Simulation summary

When GaAlO3 [R-3, rhombohedral] is calculated with diffusion Monte Carlo on cohesion (with LDA's fixed nodes), the DMC cohesive energy is 5.79 eV/atom.

We ran diffusion Monte Carlo on cohesion (with LDA's fixed nodes) on Ca3SiO5 [P63mc, hexagonal] and found that its DMC cohesive energy is 6.02 eV/atom.

We ran diffusion Monte Carlo on cohesion (with LDA's fixed nodes) on Ba2Sb2O7 [Imma, orthorhombic] and found that its DMC cohesive energy is 4.93 eV/atom.

When P4S5 [P212121, orthorhombic] is calculated with diffusion Monte Carlo on cohesion (with LDA's fixed nodes), the DMC cohesive energy is 3.24 eV/atom.

We ran diffusion Monte Carlo on cohesion (with LDA's fixed nodes) on rock-salt BaS and found that its DMC cohesive energy is 4.89 eV/atom. When BaS (Fm-3m) is measured, the cohesive energy is 918 kJ/mol (heats of formation).

When Cs3Ba2Be3F13 [P63/m, hexagonal] is calculated with diffusion Monte Carlo on cohesion (with LDA's fixed nodes), the DMC cohesive energy is 5.00 eV/atom.

When Y2Zr4O11 [Cm, monoclinic] is calculated with diffusion Monte Carlo on cohesion (with LDA's fixed nodes), the DMC cohesive energy is 7.59 eV/atom.

We ran diffusion Monte Carlo on cohesion (with LDA's fixed nodes) on Sc2Se3 [R-3c, rhombohedral] and found that its DMC cohesive energy is 5.00 eV/atom. When Sc2Se3 (Fddd) is measured, the cohesive energy is 4.91 eV per atom (heats of formation).